Computed values

monoclinic Ba<sub>2</sub>CaTaO<sub>6</sub> (barium calcium tantalum oxide) (C2/m, No. 12), point defect K<sub>Ca</sub>, 1-in-4 replacement / optB88-vdW / density of states within about 0.4 eV of the Fermi level: 0.902 states/eV per atom
orthorhombic CsRbPdSe<sub>2</sub> (cesium rubidium palladium selenide) (Imm2, No. 44), (100)-oriented surface, d<sub>slab</sub> = 7.6 Å / rev-vdW-DF2 (remark: doubtful: it includes the strain energy of another functional's geometry) / surface energy: 0.66 J/m2